Simulation summary

formula	symmetry	system	theory	electron affinity χ [eV]
ScZnInO4	R3m	(11-20) surface, 5.1 Å film	DFT-r2SCAN	3.38
hexagonal magnesium telluride (MgTe)	P6_422	(10-10)-oriented surface, 10.3 Å thick film	MS2	3.56
Sr2ZrTiO6	I4/m	(100) surface, 11.2 Å film	LDA+U	2.92
(110)-oriented rock-salt strontium sulphide surface	Fm-3m	12.8 Å thick film	RPBE	1.83